crystal & symmetry & system & method & result & experiment \\
\hline
AlTi$_3$C$_2$ MAX phase & - & - & r²SCAN & density of states within about 0.4 eV of the Fermi level 0.300 states/eV per atom & - \\
rhombohedral GdRbO$_2$ & R-3m, No. 166 & (11-20) surface, 5.3 Å film & HSE & calculated band gap 2.42 eV & - \\
2H-TaSe$_2$ & P6$_3$/mmc, No. 194 & - & r2SCAN+D3(BJ) & lattice constant a 3.447 Å; lattice constant c 12.97 Å & a = 3.436 Å (2H (C27)) \\
Y5Ru4Ga & P4/mmm & - & r²SCAN & volume 20.2 Å³ per atom & - \\
hexagonal Cu$_2$MgBa & P6$_3$/mmc, No. 194 & (11-20) surface, 9.0 Å film & HSE & calculated band gap 0.00 eV & - \\
tetragonal PtRh$_4$ & I4/m, No. 87 & - & GGA-PBEsol & formation energy -0.02 eV per atom & - \\
tetragonal NiCo$_2$W & P4/mmm, No. 123 & neutral W on the Ni site, 32-atom cell & r²SCAN & density of states within about 0.4 eV of the Fermi level 0.778 states/eV per atom & - \\
orthorhombic Al$_2$PtRh & Cmmm, No. 65 & - & LAK & density of states within about 0.4 eV of the Fermi level 0.290 states/eV per atom & - \\
Y2PdSe & R-3m & (11-20) surface, 5.9 Å film & GGA-PBEsol & surface energy 1.16 J/m² & - \\
orthorhombic RuW$_2$HfO$_8$ & Cmm2, No. 35 & O-site N (site 1 of 4), 1 in 16 & AM05 & density of states within about 0.4 eV of the Fermi level 0.304 states/eV per atom & - \\
orthorhombic Ti$_3$Si & Cmcm, No. 63 & Si-site As, 1 in 8 & GGA-PBEsol & density of states within about 0.4 eV of the Fermi level 1.075 states/eV per atom & - \\
monoclinic GeC & P2/m, No. 10 & - & rVV10 & mean spacing of the layers 6.341 Å & - \\